Simulation summary

| formula | space group | method | result |
|---|---|---|---|
| Ca₄GaBi | C2/c | DFT-r2SCAN | magnitude of CQ(Bi) 178 MHz; maximum bismuth nuclear quadrupole resonance (NQR) frequency 29.1 MHz |
| CuMgF4 | I4/mcm | r2SCAN+U | magnitude of CQ(Mg) 2.55 MHz; maximum magnesium nuclear quadrupole resonance (NQR) frequency 0.764 MHz; F-site Vzz 6.51 ×10²¹ V/m²; F-site field-gradient asymmetry parameter 0.77 |
| Sr2Eu2SbAsO | I4mm | r2SCAN+rVV10 | magnitude of CQ(Sb) 46.0 MHz; maximum antimony nuclear quadrupole resonance (NQR) frequency 13.8 MHz; As-site Vzz -2.79 ×10²¹ V/m²; As-site field-gradient asymmetry parameter 0.00; magnitude of CQ(As) 21.0 MHz; maximum arsenic nuclear quadrupole resonance (NQR) frequency 10.5 MHz |
| CsMgUF6 | Imma | r2SCAN+U | magnitude of CQ(Mg) 6.94 MHz; maximum magnesium nuclear quadrupole resonance (NQR) frequency 2.04 MHz |
| Cs₂Li₂SnI₆ | C2/m | r2SCAN+rVV10 | magnitude of CQ(Li) 0.199 MHz; maximum lithium nuclear quadrupole resonance (NQR) frequency 0.099 MHz; Sn-site Vzz 3.42 ×10²¹ V/m²; Sn-site field-gradient asymmetry parameter 0.35 |
| PdPt14Cu | Amm2 | DFT-r2SCAN | magnitude of CQ(Cu) 3.86 MHz; maximum copper nuclear quadrupole resonance (NQR) frequency 1.93 MHz |
| Ta2VB4 | Immm | DFT-r2SCAN | magnitude of CQ(V) 3.78 MHz; maximum vanadium nuclear quadrupole resonance (NQR) frequency 0.777 MHz |
| Sc3Ru2Ge | P4/mmm | DFT-r2SCAN | magnitude of CQ(Ge) 11.4 MHz; maximum germanium nuclear quadrupole resonance (NQR) frequency 1.90 MHz |
| CsLiY2S4 | Cmcm | r2SCAN+rVV10 | magnitude of CQ(Li) 0.083 MHz; maximum lithium nuclear quadrupole resonance (NQR) frequency 0.042 MHz; Y-site Vzz 1.97 ×10²¹ V/m²; Y-site field-gradient asymmetry parameter 0.75 |
| Ca2CuO3 | Immm | DFT-r2SCAN | magnitude of CQ(Cu) 12.5 MHz; maximum copper nuclear quadrupole resonance (NQR) frequency 6.28 MHz |
| CaBi₂TcO₆ | P2₁/c | DFT-r2SCAN | magnitude of CQ(Bi) 159 MHz; maximum bismuth nuclear quadrupole resonance (NQR) frequency 26.0 MHz; Tc-site Vzz 2.46 ×10²¹ V/m²; Tc-site field-gradient asymmetry parameter 0.64; magnitude of CQ(Tc) 7.68 MHz; maximum technetium nuclear quadrupole resonance (NQR) frequency 1.24 MHz |
| SrLaPd₂P₂ | P3̄m1 | DFT-r2SCAN | magnitude of CQ(La) 11.8 MHz; maximum lanthanum nuclear quadrupole resonance (NQR) frequency 2.53 MHz; P-site Vzz -4.11 ×10²¹ V/m²; P-site field-gradient asymmetry parameter 0.00 |
| TiNi₂Cu | I4/mmm | DFT-r2SCAN | magnitude of CQ(Ni) 0.387 MHz; maximum nickel nuclear quadrupole resonance (NQR) frequency 0.194 MHz; Cu-site Vzz -4.09 ×10²¹ V/m²; Cu-site field-gradient asymmetry parameter 0.00; magnitude of CQ(Cu) 21.8 MHz; maximum copper nuclear quadrupole resonance (NQR) frequency 10.9 MHz |
| K₂In₂SnSe₆ | C2/m | r2SCAN+rVV10 | magnitude of CQ(In) 16.5 MHz; maximum indium nuclear quadrupole resonance (NQR) frequency 2.67 MHz; Sn-site Vzz -2.91 ×10²¹ V/m²; Sn-site field-gradient asymmetry parameter 0.08 |
| strontium metaniobate | P3̄1m | DFT-r2SCAN | magnitude of CQ(Nb) 2.36 MHz; maximum niobium nuclear quadrupole resonance (NQR) frequency 0.393 MHz; O-site Vzz 1.00 ×10²¹ V/m²; O-site field-gradient asymmetry parameter 0.71; magnitude of CQ(O) 0.620 MHz; maximum oxygen nuclear quadrupole resonance (NQR) frequency 0.172 MHz |
| Sc3Zr2Si3 | P63/mcm | DFT-r2SCAN | magnitude of CQ(Zr) 9.39 MHz; maximum zirconium nuclear quadrupole resonance (NQR) frequency 2.82 MHz; Si-site Vzz 3.18 ×10²¹ V/m²; Si-site field-gradient asymmetry parameter 0.62 |